Within DFT (r2SCAN), HfTaGaC in P-3m1 (+1% biaxial strain in the (11-20) plane, other dimensions held) is found to have a density of electronic states g(E) within roughly 0.2 eV on either side of the Fermi level of 0.279 states/eV per atom, an elastic strain energy of 3.844 meV atom⁻¹ and a direction-averaged in-plane stress σip (positive for tension) of 4.041 GPa.
Within hybrid DFT (HSE06), Ba2CdB2O6 in C2/m, monoclinic (+1% [010] uniaxial strain) is found to have a computed smallest valence-to-conduction band gap at the same k-point of 5.067 eV.